## Ca2CuRuO6 [P21/c]
r²SCAN results
ΔH_f: -1.9 eV per atom